Relaxed structures from a DFT study of an O vacancy holding one H in amorphous In-Al oxide (In:Al = 2:1)

They can include metastable forms and reference structures, such as a clean host or a free molecule. Learned potentials proposed many of the starting structures, and made any amorphous part.

A periodic cell (Al20HIn40O89, net moment 1 μB), relaxed in HSE06:
150
Lattice="12.4341 0 0 0 12.4341 0 0 0 12.4341" pbc="T T T"
O 4.284 4.373 0.005
Al 6.195 7.87 0.209
O 7.9 8.41 0.16
O 7.639 11.333 0.152
In 0.835 4.543 0.263
O 2.028 6.207 0.279
O 5.34 9.388 0.326
In 4.348 2.239 0.371
O 9.504 5.979 0.487
O 10.717 0.929 0.737
O 6.349 1.518 0.653
In 0.818 0.784 0.792
O 2.971 0.709 0.963
O 11.36 4.231 0.951
In 10.634 11.172 0.981
Al 2.437 9.014 1.144
O 6.865 4.525 1.518
In 3.535 5.463 1.555
Al 11.83 8.011 1.606
O 2.127 3.952 1.819
O 6.317 7.342 1.901
O 0.096 11.54 1.855
Al 10.289 5.253 2.033
O 3.506 7.872 1.959
O 0.869 8.871 1.951
O 10.423 8.997 2.029
O 2.713 10.531 2.032
O 5.334 11.409 2.134
Al 3.679 11.999 2.088
In 8.474 8.063 2.205
In 6.882 2.654 2.408
In 7.437 11.7 2.439
O 0.219 1.909 2.514
O 4.741 2.63 2.464
O 11.652 6.482 2.469
In 5.187 9.273 2.546
In 10.5 1.803 2.639
O 9.572 11.295 2.803
Al 0.928 10.418 2.922
O 8.286 1.187 2.961
O 8.919 6.171 2.999
Al 1.201 3.222 3.079
O 10.041 3.797 3.118
O 7.211 9.632 3.07
In 6.525 5.654 3.247
O 4.338 5.828 3.426
O 3.464 0.368 3.659
Al 3.313 7.287 3.686
Al 3.902 2.07 3.838
Al 10.275 9.938 3.805
O 0.275 4.408 3.904
Al 0.195 6.141 3.938
O 1.68 6.973 4.092
O 12.005 9.809 4.108
O 6.942 3.798 4.195
O 2.369 2.765 4.315
O 9.242 8.548 4.393
O 4.246 8.618 4.36
O 1.684 10.88 4.495
O 10.597 1.577 4.785
O 7.076 11.786 4.817
In 10.997 3.799 5.018
O 7.103 6.715 5.019
In 8.866 0.463 5.132
In 9.213 6.53 5.08
Al 2.778 12.093 5.115
O 11.316 6.095 5.199
In 7.685 9.75 5.21
O 9.619 10.852 5.341
O 4.79 2.058 5.352
Al 0.498 9.999 5.651
Al 7.481 3.533 5.835
Al 1.841 2.615 6.009
O 9.098 4.36 5.99
O 4.152 11.465 6.029
In 5.79 0.349 6.154
O 2.018 0.829 6.215
O 7.514 1.77 6.203
O 0.114 2.894 6.2
In 4.083 9.344 6.309
O 6.182 9.251 6.521
O 12.301 11.456 6.521
In 11.739 1.04 6.584
Al 4.66 3.21 6.669
In 6.025 6.717 6.688
O 2.041 9.732 6.738
O 2.998 3.744 6.797
O 6.057 4.369 6.759
O 11.943 8.878 6.807
In 11.693 6.766 7.173
O 4.152 7.298 7.212
O 9.796 0.414 7.258
O 1.295 6.471 7.311
O 9.525 6.8 7.258
In 10.396 10.548 7.28
O 8.564 9.623 7.823
O 5.026 2.209 8.04
In 1.471 11.722 7.966
O 6.464 12.155 8.073
In 9.413 4.8 8.186
O 11.437 4.883 8.161
In 1.478 8.341 8.203
In 2.581 5.195 8.347
O 8.138 3.265 8.368
O 0.328 0.988 8.492
In 8.191 1.115 8.469
In 6.563 10.098 8.468
O 6.695 7.313 8.587
In 8.698 7.842 8.93
O 4.529 9.553 9.025
In 6.23 3.556 9.105
O 11.1 11.029 9.129
O 1.467 3.693 9.299
O 2.955 12.367 9.257
O 4.514 5.107 9.402
In 4.717 7.484 9.369
O 1.39 10.104 9.389
Al 12.221 4.126 9.539
In 4.869 0.731 9.607
O 2.648 7.107 9.589
O 12.265 7.811 9.591
In 11.268 0.517 9.906
O 9.156 6.005 9.93
O 6.719 1.616 10.049
O 11.154 2.782 10
In 1.77 1.747 10.234
O 9.22 0.534 10.255
In 11.816 9.666 10.431
In 3.178 10.507 10.441
O 7.073 9.967 10.531
O 9.7 8.797 10.603
O 3.761 2.08 10.815
O 6.615 4.528 10.857
O 12.28 5.32 10.876
Al 5.033 5.197 11.13
O 4.829 11.635 11.13
O 0.528 0.209 11.155
In 10.61 6.645 11.235
In 1.3 7.309 11.168
O 5.347 6.918 11.428
Al 8.503 9.716 11.575
In 7.865 1.112 11.747
O 2.378 9.114 11.837
Al 6.075 10.715 11.884
O 0.758 2.608 11.994
In 10.915 2.731 12.046
H 11.879 10.469 11.99
O 8.871 2.859 12.297
In 8.026 4.712 12.282
O 11.946 7.775 12.309

A periodic cell (Al20HIn40O89, charge -1), relaxed in r2SCAN:
150
Lattice="12.4341 0 0 0 12.4341 0 0 0 12.4341" pbc="T T T"
In 0.824 4.537 0.225
Al 5.833 7.633 0.177
O 5.598 9.366 0.31
O 7.578 11.708 0.268
In 4.312 2.278 0.414
O 11.188 4.552 0.536
O 1.888 6.305 0.485
O 10.634 0.984 0.608
H 8.465 9.223 0.61
O 6.293 1.68 0.692
O 9.41 6.323 0.654
In 0.797 0.826 0.763
In 10.696 11.12 0.843
O 2.959 0.748 1.004
Al 2.455 9.058 1.181
O 6.776 4.673 1.459
In 3.459 5.416 1.61
Al 11.869 8.008 1.655
O 2.051 3.874 1.792
O 0.095 11.582 1.84
O 6.387 7.409 1.884
O 3.609 7.963 1.946
Al 10.247 5.298 1.986
O 0.892 8.9 1.991
O 10.487 8.989 2.128
O 2.693 10.584 2.056
O 5.337 11.41 2.139
Al 3.691 12.019 2.107
In 8.546 8.014 2.189
In 6.896 2.792 2.376
O 11.676 6.441 2.443
In 7.474 11.751 2.429
O 0.146 1.927 2.463
O 4.709 2.792 2.508
In 10.433 1.672 2.594
In 5.292 9.304 2.555
O 9.669 11.364 2.724
O 10.166 3.76 2.945
Al 0.932 10.481 2.931
O 8.269 1.25 2.978
Al 1.178 3.165 3.092
O 8.906 6.107 3.08
O 7.309 9.662 3.075
In 6.546 5.705 3.262
O 4.351 5.87 3.419
O 3.539 0.386 3.685
Al 3.358 7.349 3.672
Al 10.296 9.955 3.785
Al 3.935 2.1 3.858
O 0.319 4.389 3.929
Al 0.226 6.123 3.906
O 1.72 6.956 4.004
O 12.028 9.872 4.128
O 7.01 3.846 4.222
O 2.349 2.703 4.313
O 9.288 8.525 4.424
O 4.28 8.66 4.393
O 1.685 10.972 4.506
O 10.603 1.551 4.78
O 7.071 11.758 4.837
In 10.993 3.759 4.935
O 7.099 6.789 5.035
O 11.333 6.115 5.131
In 9.209 6.49 5.131
Al 2.836 12.118 5.139
In 8.864 0.439 5.152
In 7.695 9.697 5.228
O 9.63 10.846 5.341
O 4.815 2.066 5.37
Al 0.511 10.066 5.662
Al 7.545 3.519 5.883
Al 1.845 2.62 6.021
O 9.195 4.278 5.977
O 4.172 11.472 6.097
In 5.824 0.347 6.214
O 7.527 1.746 6.195
O 0.113 2.874 6.207
O 2.067 0.842 6.269
In 4.089 9.325 6.389
O 6.198 9.218 6.578
O 12.299 11.481 6.595
In 11.703 1.05 6.657
Al 4.68 3.218 6.683
O 3.021 3.778 6.73
In 6.017 6.669 6.71
O 2.032 9.754 6.724
O 6.079 4.376 6.759
O 11.916 8.925 6.797
In 11.707 6.813 7.066
O 1.323 6.663 7.207
O 4.129 7.226 7.221
O 9.789 0.355 7.308
O 9.563 6.622 7.284
In 10.396 10.484 7.329
O 8.61 9.439 7.862
In 1.572 11.781 7.947
O 5.086 2.204 8.041
O 11.661 4.988 8.066
O 6.556 12.117 8.137
O 8.117 3.26 8.245
In 2.581 5.335 8.188
In 1.329 8.485 8.297
In 9.704 4.494 8.366
In 8.251 1.12 8.541
In 6.661 10.036 8.536
O 0.293 0.98 8.591
O 6.664 7.189 8.642
In 8.702 7.547 8.904
O 4.599 9.54 9.021
In 6.259 3.608 9.109
O 3.038 0.035 9.248
O 1.585 3.689 9.198
O 4.42 5.099 9.31
O 10.978 10.852 9.27
In 4.662 7.457 9.399
O 1.492 10.251 9.393
Al 12.396 4.242 9.476
In 4.964 0.746 9.649
O 2.582 7.172 9.551
O 12.261 8.01 9.741
O 11.023 3.187 9.824
In 11.362 0.279 10.04
O 6.805 1.65 10.079
O 9.215 5.696 10.062
In 1.837 1.759 10.19
O 9.408 0.868 10.352
In 3.242 10.553 10.452
O 7.223 9.925 10.626
O 9.627 8.339 10.65
O 3.817 2.107 10.821
O 0.13 5.456 10.777
O 6.366 4.516 10.916
In 11.409 9.598 10.867
Al 4.731 5.104 11.08
O 4.946 11.609 11.129
O 0.676 0.128 11.198
In 1.348 7.379 11.213
In 10.719 6.399 11.374
O 4.688 6.821 11.539
Al 8.177 8.739 11.52
O 7.278 7.266 11.692
In 10.729 2.786 11.848
In 7.885 1.258 11.86
O 0.601 2.628 11.861
O 2.438 9.169 11.878
Al 6.266 10.78 11.922
In 7.899 5.108 12.151
O 8.743 3.147 12.291
O 11.918 7.844 12.342
O 3.963 4.316 12.4

A periodic cell (Al20HIn40O89, charge -1), relaxed in HSE06:
150
Lattice="12.4341 0 0 0 12.4341 0 0 0 12.4341" pbc="T T T"
O 4.036 4.336 0
In 0.799 4.553 0.226
Al 5.851 7.638 0.162
O 5.621 9.368 0.302
O 7.564 11.726 0.269
In 4.308 2.29 0.445
O 1.889 6.299 0.43
O 10.623 1 0.631
O 11.186 4.529 0.561
O 9.408 6.293 0.644
H 8.475 9.223 0.605
O 6.293 1.712 0.677
In 0.797 0.836 0.775
In 10.697 11.138 0.855
O 2.951 0.764 1.033
Al 2.439 9.086 1.171
O 6.821 4.651 1.485
In 3.433 5.455 1.583
Al 11.862 8.006 1.654
O 2.037 3.917 1.795
O 0.085 11.598 1.846
O 6.392 7.404 1.871
O 3.593 7.984 1.925
Al 10.249 5.301 1.991
O 0.879 8.914 1.982
O 10.477 8.963 2.147
O 2.672 10.602 2.053
O 5.326 11.403 2.144
Al 3.685 12.023 2.119
In 8.539 8.021 2.194
In 6.89 2.773 2.389
O 11.69 6.433 2.435
In 7.475 11.744 2.421
O 0.151 1.944 2.46
O 4.722 2.748 2.537
In 5.293 9.301 2.53
In 10.436 1.704 2.597
O 9.651 11.329 2.718
Al 0.917 10.491 2.932
O 8.274 1.242 2.96
O 10.167 3.773 2.964
Al 1.185 3.177 3.092
O 8.916 6.129 3.078
O 7.296 9.659 3.066
In 6.541 5.699 3.255
O 4.351 5.888 3.373
Al 3.355 7.358 3.646
O 3.543 0.373 3.703
Al 10.289 9.944 3.791
Al 3.936 2.082 3.887
Al 0.23 6.114 3.899
O 0.32 4.382 3.951
O 1.726 6.943 3.982
O 12.023 9.874 4.134
O 6.995 3.842 4.217
O 2.35 2.699 4.315
O 9.264 8.531 4.437
O 4.288 8.661 4.361
O 1.672 10.979 4.503
O 10.595 1.547 4.771
O 7.084 11.771 4.815
In 10.992 3.753 4.942
O 7.093 6.744 5.041
O 11.332 6.116 5.12
In 9.206 6.494 5.128
Al 2.833 12.103 5.148
In 8.869 0.439 5.155
In 7.688 9.72 5.206
O 4.8 2.043 5.41
O 9.626 10.844 5.354
Al 0.517 10.06 5.666
Al 7.539 3.511 5.867
Al 1.842 2.607 6.021
O 9.19 4.271 5.971
O 4.176 11.461 6.095
In 5.835 0.323 6.202
O 7.523 1.743 6.178
O 0.107 2.841 6.197
O 2.072 0.831 6.275
In 4.108 9.315 6.35
O 6.215 9.271 6.567
O 12.31 11.472 6.607
In 11.697 1.031 6.653
Al 4.669 3.202 6.715
In 6.015 6.618 6.708
O 2.046 9.716 6.686
O 3.007 3.761 6.755
O 6.074 4.356 6.763
O 11.921 8.91 6.801
In 11.715 6.792 7.049
O 1.316 6.638 7.245
O 4.161 7.261 7.198
O 9.79 0.36 7.303
O 9.578 6.628 7.269
In 10.404 10.463 7.334
O 8.624 9.437 7.904
In 1.58 11.805 7.954
O 5.073 2.231 8.094
O 11.647 4.972 8.064
O 6.584 12.125 8.11
In 2.556 5.308 8.231
O 8.132 3.241 8.256
In 1.34 8.486 8.28
In 9.698 4.491 8.365
In 8.249 1.106 8.543
In 6.679 10.056 8.53
O 0.28 0.975 8.589
O 6.67 7.149 8.615
In 8.696 7.535 8.888
In 6.286 3.602 9.115
O 4.654 9.524 9.056
O 1.557 3.692 9.231
O 3.03 0.065 9.268
O 4.407 5.106 9.316
O 1.573 10.255 9.337
O 11.002 10.845 9.265
In 4.668 7.449 9.374
Al 12.367 4.245 9.491
O 2.589 7.178 9.546
In 4.932 0.787 9.694
O 11.012 3.18 9.844
O 12.3 8.072 9.764
In 11.346 0.275 10.023
O 9.233 5.71 10.03
O 6.796 1.639 10.077
In 1.811 1.762 10.216
O 9.393 0.837 10.342
In 3.282 10.537 10.431
O 9.623 8.329 10.639
O 7.24 9.931 10.624
O 0.09 5.47 10.779
O 3.775 2.108 10.872
O 6.382 4.541 10.893
In 11.368 9.603 10.883
Al 4.747 5.118 11.079
O 4.958 11.609 11.117
O 0.631 0.163 11.209
In 1.342 7.41 11.2
In 10.698 6.408 11.377
O 4.709 6.835 11.521
Al 8.18 8.736 11.513
O 7.295 7.259 11.69
In 7.876 1.264 11.851
O 0.601 2.644 11.881
In 10.736 2.787 11.863
O 2.434 9.194 11.871
Al 6.28 10.782 11.909
O 8.747 3.14 12.246
In 7.894 5.086 12.171
O 11.901 7.84 12.344

A periodic cell (Al20In40O90), relaxed in r2SCAN:
150
Lattice="12.4341 0 0 0 12.4341 0 0 0 12.4341" pbc="T T T"
Al 6.287 7.943 0.14
O 8.012 8.473 0.082
In 0.862 4.511 0.204
In 4.275 2.308 0.324
O 5.457 9.473 0.279
O 7.613 11.598 0.287
O 9.612 6.038 0.397
O 1.912 6.284 0.399
O 6.267 1.643 0.588
O 10.716 0.966 0.731
In 0.808 0.786 0.767
O 2.96 0.702 0.907
O 11.388 4.2 0.947
In 10.611 11.3 1.128
Al 2.456 9.012 1.186
O 6.897 4.646 1.37
Al 11.816 8.099 1.528
In 3.518 5.478 1.57
O 2.158 3.881 1.727
O 6.366 7.43 1.839
O 0.128 11.513 1.819
Al 10.31 5.299 1.963
O 3.56 7.897 1.971
O 0.876 8.876 1.955
O 10.443 9.117 2.012
O 2.707 10.544 2.054
Al 3.645 12.036 2.097
In 8.502 8.147 2.169
O 5.291 11.455 2.215
In 6.886 2.762 2.283
O 4.713 2.751 2.409
O 11.654 6.556 2.373
O 0.219 1.905 2.506
In 5.22 9.316 2.522
In 7.391 11.803 2.464
In 10.475 1.899 2.611
O 8.29 1.29 2.925
O 8.931 6.226 2.917
Al 0.951 10.42 2.938
O 9.573 11.383 2.903
Al 1.194 3.245 3.018
O 7.244 9.691 3.048
O 10.021 3.881 3.095
In 6.572 5.721 3.143
O 4.37 5.855 3.428
O 3.366 0.459 3.627
Al 3.352 7.319 3.701
Al 3.884 2.149 3.776
O 0.263 4.465 3.787
Al 10.289 9.97 3.84
Al 0.199 6.201 3.855
O 6.963 3.866 4.102
O 1.702 7.005 4.059
O 12.022 9.833 4.117
O 2.381 2.908 4.267
O 9.265 8.564 4.372
O 4.284 8.652 4.377
O 1.712 10.878 4.521
O 10.646 1.615 4.766
O 7.098 11.809 4.779
O 7.098 6.806 4.94
In 11.01 3.849 4.981
In 9.209 6.529 5.022
In 8.919 0.474 5.101
O 11.333 6.141 5.132
Al 2.713 12.192 5.124
In 7.678 9.748 5.206
O 4.794 2.1 5.273
O 9.622 10.852 5.363
Al 7.477 3.546 5.745
Al 0.522 10.008 5.667
Al 1.82 2.738 5.944
O 9.092 4.368 5.931
O 4.114 11.564 6.008
In 5.794 0.391 6.091
O 1.878 0.963 6.109
O 7.527 1.786 6.118
O 0.1 3.026 6.208
In 4.079 9.443 6.309
In 11.863 1.075 6.54
In 5.916 6.662 6.546
O 6.169 9.314 6.544
O 12.306 11.458 6.517
Al 4.65 3.227 6.603
O 6.039 4.383 6.661
O 3.01 3.805 6.751
O 11.963 8.876 6.798
O 2.032 9.768 6.829
In 11.71 6.768 7.136
O 9.546 6.731 7.192
O 4.099 7.349 7.17
O 9.859 0.42 7.264
O 1.318 6.436 7.272
In 10.397 10.556 7.285
O 8.573 9.589 7.782
O 5.001 2.197 7.962
O 6.471 12.186 8.017
In 9.438 4.704 8.146
O 11.455 4.905 8.149
In 1.512 8.278 8.21
In 1.218 11.532 8.221
O 8.079 3.246 8.272
In 8.184 1.125 8.414
In 2.588 5.169 8.351
O 0.319 0.991 8.538
O 6.66 7.122 8.464
In 6.619 10.161 8.479
In 8.607 7.682 8.773
In 6.193 3.552 9.066
O 4.613 9.549 9.057
O 11.374 10.994 9.055
O 1.47 3.655 9.264
In 4.748 7.466 9.302
O 2.898 12.275 9.277
O 4.528 5.109 9.368
In 4.842 0.721 9.548
Al 12.235 4.108 9.501
O 2.685 7.065 9.605
O 12.274 7.721 9.566
O 1.411 9.926 9.592
In 11.2 0.488 9.926
O 11.109 2.805 9.944
O 9.086 5.794 9.95
O 6.69 1.624 9.999
O 9.179 0.564 10.207
In 1.743 1.675 10.177
O 9.711 8.484 10.317
In 11.734 9.579 10.485
O 7.283 10.1 10.523
In 3.281 10.475 10.507
O 3.724 2.081 10.749
O 6.568 4.446 10.858
O 12.33 5.301 10.855
Al 5.05 5.232 11.109
In 10.668 6.626 11.071
O 4.95 11.648 11.075
O 0.446 0.072 11.175
In 1.355 7.346 11.178
O 5.445 6.952 11.371
Al 8.775 9.586 11.366
In 7.816 1.158 11.731
O 10.242 10.52 11.736
O 0.733 2.559 11.916
O 2.479 9.083 11.889
Al 6.25 10.8 11.872
In 10.884 2.749 11.997
In 8.109 4.814 12.102
O 11.924 8.027 12.181
O 8.852 2.899 12.306
O 4.162 4.456 12.358

A periodic cell (Al20HIn40O89, charge +1), relaxed in r2SCAN:
150
Lattice="12.4341 0 0 0 12.4341 0 0 0 12.4341" pbc="T T T"
Al 5.821 10.969 0.041
In 0.889 4.4 0.081
O 7.812 8.189 0.065
O 1.907 6.173 0.23
Al 6.077 7.835 0.228
In 4.351 2.317 0.333
O 9.727 5.964 0.398
O 5.234 9.358 0.446
O 6.31 1.572 0.582
H 8.514 0.127 0.896
O 3.01 0.732 0.945
O 11.022 1.152 0.883
In 0.912 1.029 1.12
O 11.502 4.106 1.063
In 10.836 11.441 1.054
Al 2.573 9.02 1.177
O 6.913 4.651 1.387
Al 11.88 8.148 1.517
In 3.455 5.507 1.568
O 2.103 3.881 1.728
O 5.491 11.608 1.732
O 0.951 8.963 1.891
O 10.467 9.177 1.879
O 0.348 11.62 1.886
Al 10.402 5.341 2.004
O 6.266 7.417 1.96
O 3.469 7.747 1.989
In 8.495 8.164 2.125
O 2.991 10.479 2.116
Al 3.779 12.058 2.063
In 6.957 2.751 2.259
O 4.788 2.725 2.412
O 11.722 6.624 2.417
In 7.658 11.895 2.509
In 5.233 9.242 2.639
In 10.559 2.044 2.739
O 0.294 1.991 2.849
O 9.783 11.453 2.824
O 8.973 6.28 2.883
O 7.255 9.803 2.98
Al 1.048 10.425 2.958
O 8.406 1.413 3.12
Al 1.253 3.398 3.157
O 10.153 4.019 3.238
In 6.509 5.683 3.169
O 4.282 5.791 3.491
O 3.57 0.405 3.641
Al 3.978 2.146 3.796
Al 3.304 7.285 3.757
Al 10.358 10.023 3.776
O 0.391 4.602 4.005
Al 0.188 6.326 3.969
O 6.977 3.842 4.085
O 12.085 9.833 4.073
O 1.649 7.196 4.196
O 2.492 2.918 4.303
O 9.287 8.639 4.292
O 4.262 8.629 4.394
O 1.794 10.882 4.518
O 7.161 11.853 4.779
O 10.677 1.747 4.899
O 7.088 6.819 4.887
In 9.19 6.584 5
Al 2.815 12.173 5.135
In 8.975 0.571 5.197
In 11.083 3.955 5.164
O 11.289 6.224 5.206
O 4.854 2.089 5.31
In 7.767 9.793 5.253
O 9.7 10.946 5.285
Al 0.564 10.022 5.64
Al 7.48 3.566 5.73
Al 1.905 2.72 5.973
O 9.042 4.455 5.972
O 4.191 11.517 6.029
In 5.829 0.395 6.114
O 2 0.947 6.146
O 7.562 1.824 6.23
O 0.202 3.015 6.316
In 4.083 9.384 6.374
In 5.907 6.571 6.489
O 6.18 9.254 6.472
O 12.372 11.516 6.458
In 11.896 1.103 6.59
O 6.057 4.349 6.638
Al 4.687 3.204 6.65
O 3.055 3.798 6.803
O 11.98 8.915 6.766
O 2.039 9.79 6.825
O 4.088 7.249 7.15
In 11.62 6.825 7.245
O 9.48 6.903 7.232
In 10.444 10.547 7.202
O 9.918 0.47 7.333
O 1.224 6.448 7.298
O 8.566 9.675 7.598
O 5.025 2.173 8.008
In 9.23 4.932 8.149
O 11.288 4.855 8.105
O 6.465 12.21 8.06
In 1.494 8.296 8.189
In 1.284 11.524 8.164
In 2.606 5.26 8.303
In 6.553 10.182 8.344
In 8.19 1.207 8.438
O 6.694 6.812 8.377
O 8.096 3.317 8.462
O 0.403 0.935 8.73
O 4.485 9.545 8.818
In 8.483 7.865 8.859
O 11.447 10.978 8.919
In 6.164 3.55 9.157
O 1.411 3.767 9.243
In 4.875 7.466 9.273
O 2.898 12.316 9.329
Al 12.111 4.055 9.432
O 4.469 5.062 9.399
In 4.906 0.665 9.593
O 2.716 7.149 9.565
O 12.184 7.713 9.566
O 1.402 9.933 9.583
In 11.106 0.392 9.87
In 1.928 1.868 10.003
O 11.136 2.643 9.968
O 9.059 6.05 9.979
O 7.036 9.036 9.99
O 6.705 1.618 10.063
O 9.105 0.423 10.175
In 3.3 10.394 10.413
In 11.692 9.638 10.473
O 9.67 8.875 10.562
O 3.85 2.135 10.729
O 6.543 4.538 10.906
O 12.114 5.122 10.872
Al 4.96 5.213 11.128
In 10.683 6.717 11.087
O 4.867 11.562 11.14
In 1.401 7.431 11.156
Al 8.142 9.448 11.307
O 5.217 6.935 11.422
O 11.509 11.42 11.558
In 7.878 1.073 11.748
O 0.845 2.296 11.844
O 2.518 9.101 11.885
In 10.856 2.813 12.004
O 7.511 10.931 12.014
In 8.113 4.874 12.126
O 11.98 8.046 12.173
O 8.834 2.92 12.284
O 4.149 4.414 12.416

A periodic cell (Al20HIn40O89, charge +1), relaxed in HSE06:
150
Lattice="12.4341 0 0 0 12.4341 0 0 0 12.4341" pbc="T T T"
O 4.221 4.43 0.018
Al 5.811 10.96 0.027
In 0.851 4.404 0.097
O 7.805 8.223 0.08
O 1.929 6.133 0.169
Al 6.08 7.84 0.224
In 4.349 2.334 0.373
O 9.679 5.941 0.385
O 5.226 9.353 0.449
O 6.301 1.608 0.597
H 8.451 0.091 0.916
O 11 1.139 0.893
O 3.007 0.758 0.987
O 11.46 4.106 1.013
In 0.915 1.034 1.127
Al 2.558 9.04 1.139
In 10.86 11.432 1.062
O 6.915 4.608 1.455
In 3.431 5.524 1.542
Al 11.882 8.133 1.522
O 2.085 3.91 1.748
O 5.493 11.6 1.718
O 6.267 7.395 1.949
O 3.446 7.755 1.947
O 0.945 8.971 1.883
O 10.47 9.145 1.905
O 0.352 11.632 1.886
Al 10.391 5.334 1.988
In 8.492 8.162 2.13
O 2.973 10.488 2.092
Al 3.787 12.051 2.057
In 6.933 2.719 2.318
O 11.74 6.587 2.39
O 4.781 2.699 2.459
In 7.655 11.864 2.525
In 5.241 9.218 2.621
In 10.543 2.032 2.735
O 0.277 2.006 2.824
O 9.773 11.419 2.796
O 8.998 6.293 2.879
Al 1.049 10.43 2.949
O 7.245 9.786 2.984
O 8.396 1.387 3.131
Al 1.266 3.375 3.177
O 10.169 4.007 3.219
In 6.468 5.667 3.187
O 4.267 5.803 3.451
O 3.617 0.368 3.654
Al 3.288 7.29 3.712
Al 3.984 2.108 3.836
Al 10.358 10.011 3.769
Al 0.191 6.287 3.942
O 0.403 4.567 4.036
O 6.958 3.835 4.12
O 12.088 9.851 4.074
O 1.644 7.158 4.154
O 2.469 2.826 4.332
O 9.277 8.64 4.308
O 4.241 8.63 4.351
O 1.785 10.904 4.506
O 7.17 11.838 4.793
O 10.656 1.738 4.888
O 7.088 6.771 4.893
In 9.192 6.572 4.985
In 11.089 3.923 5.143
Al 2.866 12.131 5.13
In 8.954 0.575 5.204
O 11.291 6.2 5.173
In 7.784 9.793 5.274
O 9.718 10.958 5.275
O 4.833 2.053 5.364
Al 0.562 10.048 5.639
Al 7.479 3.559 5.758
Al 1.912 2.642 6.015
O 9.06 4.434 5.965
O 4.223 11.473 6.033
In 5.843 0.368 6.134
O 2.091 0.864 6.235
O 7.542 1.817 6.233
O 0.202 2.923 6.307
In 4.09 9.335 6.343
In 5.925 6.542 6.503
O 6.173 9.263 6.454
O 12.38 11.531 6.499
In 11.794 1.087 6.637
Al 4.68 3.19 6.687
O 6.043 4.343 6.652
O 3.037 3.769 6.822
O 11.985 8.92 6.752
O 2.06 9.792 6.779
O 4.114 7.238 7.126
In 11.644 6.816 7.179
O 9.509 6.896 7.193
In 10.443 10.498 7.175
O 9.862 0.499 7.314
O 1.237 6.509 7.315
O 8.549 9.643 7.537
In 1.495 11.674 8.007
O 5.033 2.216 8.072
In 9.285 4.926 8.128
O 11.334 4.862 8.085
O 6.484 12.213 8.077
In 1.458 8.374 8.205
In 2.602 5.289 8.293
In 6.543 10.179 8.324
O 8.1 3.341 8.426
O 6.684 6.835 8.376
In 8.19 1.228 8.466
O 0.408 0.901 8.767
In 8.492 7.86 8.826
O 4.49 9.545 8.828
O 11.195 10.953 8.963
In 6.194 3.592 9.161
O 1.426 3.792 9.254
In 4.859 7.473 9.261
O 2.964 12.393 9.311
O 4.464 5.085 9.409
Al 12.132 4.101 9.452
O 2.708 7.196 9.542
O 1.39 10.103 9.474
O 12.248 7.793 9.59
In 4.921 0.714 9.651
In 11.128 0.359 9.892
O 9.121 6.085 9.895
O 7.075 9.049 9.95
In 1.92 1.901 10.029
O 11.183 2.679 9.984
O 6.719 1.648 10.082
O 9.148 0.557 10.219
In 3.272 10.418 10.377
In 11.685 9.659 10.457
O 9.678 8.843 10.589
O 3.824 2.142 10.79
O 6.57 4.595 10.896
O 12.146 5.205 10.86
Al 4.97 5.234 11.13
In 10.648 6.739 11.111
In 1.376 7.406 11.139
O 4.829 11.562 11.152
Al 8.144 9.447 11.289
O 5.221 6.956 11.412
O 11.534 11.41 11.578
In 7.859 1.074 11.776
O 2.46 9.127 11.844
O 0.846 2.304 11.868
In 10.834 2.772 11.994
O 7.49 10.939 11.96
In 8.078 4.809 12.207
O 11.968 8.02 12.188
O 8.83 2.894 12.313
